DFT results

crystal & system & theory & remark & result \\
\hline
hydroxylated monoclinic HfO2(-111), with 2.3 terminal OH and 2.3 bridging OH per nm² & band of the Hf-Cl stretch of Cl bonded to two Hf (one mode per cell) at the reacting site after the step O-H* + O-HfCl3* → (O)2HfCl2* + HCl (earlier: HfCl4 binds at O-H and loses Cl as HCl), 1.3 nm² cell & PBEsol & the product may have lower forms & mean length of the bonds involved in the stretch 2.375 Å \\
clean 2×1-reconstructed Si(001) surface & band of the Ge-B stretch of BH2 bonded to Ge (one mode per cell) at the reacting site after the step BH3(g) → BH2* + H* (at neighbouring atoms of two dimers in one row (bare Si and bare Ge)), cell area 2.4 nm² & r2SCAN+rVV10 & the product may have lower forms & mean length of the bonds involved in the stretch 2.002 Å; Cartesian spring constant between the bonded atoms along the internuclear axis 11.9 eV/Å² \\
α-quartz SiO2(0001) with 9.7 F per nm² & band of the Si-F stretch of F bonded to Si (the lower in wavenumber of 2 such; one mode per cell), cell area 1.4 nm² & r2SCAN+rVV10 & - & mean length of the bonds involved in the stretch 1.575 Å; Cartesian spring constant between the bonded atoms along the internuclear axis 32.1 eV/Å² \\
β-Si3N4(0001) (NH2: 6.0 nm⁻², NH: 6.0 nm⁻²) & band of the Si-N stretch of NH2 bonded to Si (mixed with the motion of the slab's own bonds; one mode per cell) at the reacting site before the step Mo(CO)6 → Mo(CO)5* + CO, cell area 1.5 nm² & r2SCAN+rVV10 & - & mean length of the bonds involved in the stretch 1.728 Å; Cartesian spring constant between the bonded atoms along the internuclear axis 20.2 eV/Å²; weight of the assigned motion in the band 63 % \\